Calculated properties

At the r2SCAN+U level, CsEuCl$_{3}$ (#221) shows an average on-site plus induced spin moment μ$_{s}$ per Eu of 6.97 Bohr magnetons.

According to r²SCAN, Rb$_{3}$Gd(PO$_{4}$)$_{2}$ (#164) has an average on-site plus induced spin moment μ$_{s}$ per Gd of 7 Bohr magnetons.